Within DFT (PBEsol), the (1 0 0) face of CoTe2 (C2/m) (9.6 Å film) is found to have a mean density of states in a window of roughly ±0.2 eV centred on EF of 0.613 states/eV per atom.